First-principles data

Task: estimate the RPBE result for a Co interstitial (Co<sub>i</sub>) in cobalt monosilicide (P2<sub>1</sub>3).
Answer: m<sub>loc</sub>(Co defect), sign relative to the total moment of the cell 0.68 μ_B